crystal; case; method; remark; result
WO2Cl2* dissociation to WO2Cl* + Cl* over Si-precovered, Si-terminated tetragonal WSi2(112) (14.5 adatoms/nm²); supercell area of 1.24 nm²; optB88-vdW//rev-vdW-DF2; "the same calculation in rev-vdW-DF2 missed its lab check on clean surfaces' barriers; the surface itself rearranges; the search may have missed a lower arrangement of the layer"; ETS − EIS, with the adsorbed reactant as initial state 0.64 eV
reaction Ni(EtCp)2* → Ni(EtCp)* + (EtCp)* on Ni/Si-terminated NiSi(111) precovered with 3.9 CH3 per nm²; supercell area of 1.54 nm²; r2SCAN+rVV10//rev-vdW-DF2; "the same calculation in rev-vdW-DF2 missed its lab check on clean surfaces' barriers; a lower path may have been missed; DFT didn't follow the whole path"; ETS − EIS, with the adsorbed reactant as initial state 1.00 eV
reaction SiH3N(CH3)2* → N(CH3)2* + SiH3* on Si-terminated MnP-type RhSi(011) (axes b < a < c) precovered with 3.8 PF3 per nm²; supercell area of 1.58 nm²; RPBE//rev-vdW-DF2; "the layer rearranges into a higher form than its reference, and a lower one may exist; an adsorbed state may be short-lived; it may split as it lands; the barrier may be far too high, as the path may not begin at the reactant's lowest pose; only an estimate, as no saddle converged; the reactant is unbound in this method, so this means little"; ETS − EIS, with the adsorbed reactant as initial state 0.38 eV
the reaction Ir(acac)(CO)2* → Ir(CH3C(O)CC(CH3)O)(CO)2* + H* on Ir(211) precovered with 2.2 Si per nm²; 1.82 nm² cell, acac: acetylacetonate; rev-vdW-DF2; this method missed its lab check on clean surfaces' barriers; "ETS − EIS, with the adsorbed reactant as initial state 0.70 eV; saddle-point energy with respect to the gaseous reactant -2.68 eV"